Computed values

At the r²SCAN+rVV10 level, the band of the bend of OH bonded to Si (mixed with the Si-O stretch of OH bonded to Si; motion of the slab's own bonds; 5 modes per cell) at the reacting site after the step Hf-O-H* + ZrCl4 → Hf-O-ZrCl3* + HCl (earlier: HfCl4 binds at O-H and loses Cl as HCl, then H2O replaces the grafted group's Cl with OH, releasing HCl (three times)) on low-cristobalite SiO2(101) (single-silanol coverage: 4.9 nm⁻²) (A_cell = 1.6 nm²) (remark: not checked against measurements; the product may have lower forms) shows an infrared intensity (per cell, field normal to the surface) of 330 km/mol.